{"compound": "L12 NbRu3(111) slab", "space_group": "Pm-3m, cubic", "system": "d_slab = 9.0 Å", "method": "PBE", "WF [eV]": 4.6}
{"compound": "Zr2NiZnGe2(010) slab", "space_group": "Immm, orthorhombic", "system": "d_slab = 7.7 Å", "method": "PBEsol", "WF [eV]": 4.2}
{"compound": "NbSiC2(11-20) slab", "space_group": "R3m, rhombohedral", "system": "d_slab = 4.8 Å", "method": "AM05", "WF [eV]": 4.1}
{"compound": "TaS2", "system": "neutral Ta vacancy in a sheet, 36-atom cell", "method": "LDA", "WF [eV]": 5.5}
{"compound": "HfTaB2(110) slab", "space_group": "P4/mmm, tetragonal", "system": "d_slab = 7.0 Å", "method": "r2SCAN", "WF [eV]": 5.1}
{"compound": "Zr3Ga2(100) slab", "space_group": "P4/mbm, tetragonal", "system": "d_slab = 10.9 Å", "method": "PBE", "WF [eV]": 3.2}
{"compound": "Mn3Pt", "space_group": "P63/mmc", "system": "(0001) surface, 7.9 Å film", "method": "PBE", "remark": "doubtful", "WF [eV]": 4.8}
{"compound": "VGe2Sb", "space_group": "R3m", "system": "(11-20) surface, 5.4 Å film", "method": "PBEsol", "WF [eV]": 4.3}
{"compound": "VMoN2(10-10) slab", "space_group": "P6_3/mmc, hexagonal", "system": "d_slab = 7.3 Å", "method": "r2SCAN", "WF [eV]": 4.6}
{"compound": "BiSb(001) slab", "space_group": "P2/m, monoclinic", "system": "d_slab = 12.8 Å", "method": "PBEsol", "WF [eV]": 4.2}
{"compound": "Cu3Au-type VPt3(111) slab", "system": "d_slab = 4.5 Å", "method": "BLYP", "remark": "doubtful", "WF [eV]": 5.0}
{"compound": "C54-TiSi2(001) slab", "system": "d_slab = 4.3 Å", "measured": "TiSi2 (Fddd): work function = 3.95 eV", "method": "PBE", "WF [eV]": 3.9}